Computed values

With LAK on r²SCAN geometries, we obtain for an O atom (bonded to 3 In and 1 Ga; to 2 In and 1 Ga without the defect; 3.74 Å from the defect) at an O vacancy (charge 0; the missing O was bonded to 2 In, 1 Ga and 1 Zn; nearest metals Zn at 1.6 Å, Ga at 1.7 Å, In at 2.4 Å, In at 2.6 Å and In at 3.5 Å) in amorphous In-Ga-Zn oxide (In:Ga:Zn = 2:3:1) (remark: such values missed their lab check; a learned potential made the glass) an oxygen-17 quadrupolar coupling C_Q of 3.72 MHz.